Computed values

crystal, symmetry, system, theory, remark, result
Nb2V3Al, R-3m, -, BEEF-vdW, -, density of states N(E) averaged over approximately E_F ± 0.4 eV 1.142 states/eV per atom
Ce₂Co₂Si₅Ge, "Amm2, no. 38", -, PBEsol, -, density of states N(E) averaged over approximately E_F ± 0.4 eV 1.488 states/eV per atom; G_Hill 74.32 GPa; polycrystalline Young's modulus (Hill) 187.6 GPa; ω_max(Γ) of the simulation cell 425.4 cm-1; ΔH_mix relative to CeCoGe₃ (I4mm) and CeCoSi₃ (I4mm) 0.186 meV atom⁻¹; Poisson's ratio from the Hill-averaged bulk and shear moduli 0.262
Yb4Ag3PtSb4, P-43m, -, r²SCAN, doubtful, density of states N(E) averaged over approximately E_F ± 0.4 eV 5.452 states/eV per atom
Y₆Co₄NiPd, "I4/mmm, no. 139", -, r²SCAN, -, density of states N(E) averaged over approximately E_F ± 0.4 eV 0.455 states/eV per atom; DOS spin polarization near E_F 21.53 %; largest on-site spin moment 1.358 μ_B
paramontroseite VO₂, -, under biaxial strain of -2% in the (001) plane, PBEsol, -, density of states N(E) averaged over approximately E_F ± 0.4 eV 0.482 states/eV per atom; DOS spin polarization near E_F 80.56 %; largest on-site spin moment 0.826 μ_B; ΔE vs. the undeformed cell 5.658 meV atom⁻¹; average in-plane stress (tensile positive) -4.550 GPa
NbSe₂, "C2/m, no. 12", -, HSE06+D3(BJ), -, density of states N(E) averaged over approximately E_F ± 0.4 eV 0.423 states/eV per atom
HfZr3H8, I4/mmm, -, OFR2, -, density of states N(E) averaged over approximately E_F ± 0.4 eV 0.217 states/eV per atom; ΔH_mix relative to ZrH₂ (I4/mmm) and HfH₂ (I4/mmm) -1.514 meV atom⁻¹
Mn₃SnAs, "P-4m2, no. 115", -, LDA, -, density of states N(E) averaged over approximately E_F ± 0.4 eV 1.150 states/eV per atom; largest on-site spin moment 2.567 μ_B
PdCd₂Ga, "Fmmm, no. 69", fixed PdAu₂Ga cell, PBEsol, -, density of states N(E) averaged over approximately E_F ± 0.4 eV 0.319 states/eV per atom; ω_max(Γ) of the simulation cell 220.6 cm-1
Hf₆ZrTiPd₄, "I4mm, no. 107", -, v2-sregTM, -, density of states N(E) averaged over approximately E_F ± 0.4 eV 0.701 states/eV per atom
MnCuPt₈, "P4/m, no. 83", -, PBEsol+SOC, not the ground state, density of states N(E) averaged over approximately E_F ± 0.4 eV 1.053 states/eV per atom; largest on-site spin moment 3.658 μ_B; max. abs. orbital moment on a single atom 0.045 μ_B
ZrTi₃Pb₂O₄, "Amm2, no. 38", -, r²SCAN, -, density of states N(E) averaged over approximately E_F ± 0.4 eV 0.553 states/eV per atom; DOS spin polarization near E_F 67.53 %; ω_max(Γ) of the simulation cell 613.0 cm-1; largest on-site spin moment 0.795 μ_B; ΔH_mix relative to Zr₂PbO₂ (I4/mmm) and Ti₂PbO₂ (I4/mmm) -0.994 meV atom⁻¹
W₈Al₃C, "P422, no. 89", -, PBEsol+SOC, -, density of states N(E) averaged over approximately E_F ± 0.4 eV 0.624 states/eV per atom
Pt₄AgCu₅, "Pmmm, no. 47", -, HSE06, -, density of states N(E) averaged over approximately E_F ± 0.4 eV 0.393 states/eV per atom
Y₂ZnGa, "Immm, no. 71", -, SG4, -, density of states N(E) averaged over approximately E_F ± 0.4 eV 0.633 states/eV per atom
Sr₂AgAuPSb, "Cm, no. 8", -, PBEsol, doubtful, density of states N(E) averaged over approximately E_F ± 0.4 eV 0.211 states/eV per atom